ScAlTeO6 (P321) / r²SCAN / computed bandgap energy 4.06 eV
K3Na3Sc2In4O12 (C2/m) / HSE / computed minimum direct band gap 4.41 eV
ordered Ge₀.₅Si₂.₅As₂ (C2/m, no. 12), (201)-oriented surface / r²SCAN / workfunction 5.11 eV
SrMgPtO4 (Pnma) / HSE / computed minimum direct band gap 3.36 eV
BaN₄ (P4₂/mnm, no. 136) / r²SCAN / average volume per atom 19.1 Å³ per atom
TiMoTeSeS₂ (P-3m1, no. 164), temperature: 300, bands: hse06, doping: 20 / Boltzmann transport at a constant relaxation time (r2SCAN's bands fitted to HSE06's, with spin-orbit coupling) / p-type Seebeck coefficient S (CRTA, p = 10²⁰ cm⁻³, T = 300 K) 97 μV K⁻¹ / conductivity effective mass at a hole concentration of 10²⁰ cm⁻³ and 300 K 1.56 m0 / p-type Fermi surface complexity factor N_v*K* at 10²⁰ cm⁻³ and 300 K 0.4
Zn₃Be₁₁S₁₃ (P1, no. 1) / r²SCAN / shear elastic modulus 49 GPa / Young's modulus E 121 GPa
β-In2Se3 (R-3m) / HSE06 with spin-orbit coupling where it matters, at 300 K / n-type DOS effective mass m_d* at the HSE06 level 0.50 m0
YAg₃Te₃ (R-3, no. 148), bands: hse06, direction: fastest, kelvin: 300, field: 100, length: 50 / ensemble Monte Carlo (on r2SCAN's valleys corrected by HSE06) / transient electron drift velocity averaged over the initial 50 nm at 100 kV/cm 0.28 10⁷ cm/s / Monte Carlo electron mobility along the field 430 cm²/(V s)
YWB4 (Cmmm) / r²SCAN / shear elastic modulus 204 GPa / Young's modulus E 471 GPa
Fe₆GeTe₄Se₄ (C222, no. 21) / r²SCAN / net magnetic moment μ 0.00 Bohr magnetons per atom
silicon(IV) sulfide (Fdd2, no. 43) / r2SCAN+rVV10 / shear elastic modulus 17 GPa / Young's modulus E 41 GPa